DFT results

At the r2SCAN+rVV10 level, C11H16N2O6Zn [P1] shows an average QTAIM atomic volume of N of 12.4 Å³, an average QTAIM atomic volume of H of 4.8 Å³, an average QTAIM atomic volume of Zn of 10.4 Å³, an average QTAIM atomic volume of C of 8.3 Å³ and an average QTAIM atomic volume of O of 16.8 Å³.
According to r2SCAN+rVV10, MnMgSe2 [R3m] has a NN Mn–Se separation of 2.53 Å and a NN Mg–Se separation of 2.55 Å.